Computed values

a 6-atom Re cluster on monolayer WS2 (lowest form found, unreacted with the surface) was studied in GGA-PBEsol (remark: the same calculation in r2SCAN+rVV10 missed its lab check; rests on an intact structure that is metastable against reacting with the surface), where its ΔE of fission into supported clusters of size 4 and 2 equals 5.71 eV and its ΔE of fission into supported clusters of size 3 and 3 equals 6.12 eV.

Within rev-vdW-DF2, a 6-atom Ru nanocluster on β-Si3N4(10-10) whose surface holds 4.5 NH2 and 4.5 NH per nm² (lowest-energy structure found, unreacted with the surface) (remark: the same calculation in r2SCAN+rVV10 missed its lab check; rests on an intact structure that is metastable against reacting with the surface) is found to have a ΔE of fission into supported clusters of size 4 and 2 of 4.79 eV.

Co_6 adsorbed on pristine rutile TiO2(110) (lowest-energy structure found, unreacted with the surface) was studied in rev-vdW-DF2 (remark: the same calculation in r2SCAN+rVV10 missed its lab check; includes a change of depth between the clusters; another search's cluster is lower in this method; depends on the slab's thickness), where its ΔE of fission into supported clusters of size 4 and 2 equals 1.51 eV and its ΔE of fission into supported clusters of size 3 and 3 equals 2.47 eV.